First-principles data

| compound | case | functional | remark | ¹⁷O quadrupolar coupling constant C_Q [MHz] |
|---|---|---|---|---|
| low-density a-InGaZnO4 (ρ = 5.24 g/cm³) | O atom (bonded to 2 In, 1 Ga and 1 Zn; 3.52 Å from the defect) at interstitial H (charge +1; as a hydroxyl; nearest metals Ga at 2.4 Å, Zn at 2.4 Å, In at 3.1 Å, Ga at 3.3 Å and Ga at 3.3 Å) | HSE06 on r2SCAN geometries | such values missed their lab check; a learned potential made the glass | 2.98 |